First-principles data

With PET-MAD-S 1.6 (machine-learned potential), we obtain for a neutral S-on-Se antisite in ZrTiS2Se2 in P-3m1 (24-atom cell, from the pure elements) (remark: doubtful: it includes the strain energy of another functional's geometry) an E_form of -0.54 eV.